Within rev-vdW-DF2, a 4-layer stack of BN in Ab Bc Ab Bc stacking (sites lettered from the bottom, anions in capitals) (remark: not checked against measurements) is found to have a mean electrostatic potential at layer 2's atoms minus layer 1's (from the bottom) of 156.9 mV, a mean electrostatic potential at layer 3's atoms minus layer 2's (from the bottom) of -130.2 mV and a mean electrostatic potential at layer 4's atoms minus layer 3's (from the bottom) of 102.9 mV.
5-layer WSe₂ with AbA BcB AbA BcB AbA stacking (sites lettered from the bottom, anions in capitals) was studied in r²SCAN+rVV10 (remark: not checked against measurements), where its mean electrostatic potential at layer 2's atoms minus layer 1's (from the bottom) equals -38.8 mV, its electron transfer upward from layer 1 to layer 2 equals 1.36 ×10¹² cm⁻², its mean electrostatic potential at layer 3's atoms minus layer 2's (from the bottom) equals 46.8 mV, its electron transfer upward from layer 2 to layer 3 equals -1.49 ×10¹² cm⁻², its mean electrostatic potential at layer 4's atoms minus layer 3's (from the bottom) equals -46.8 mV and its electron transfer upward from layer 3 to layer 4 equals 1.49 ×10¹² cm⁻².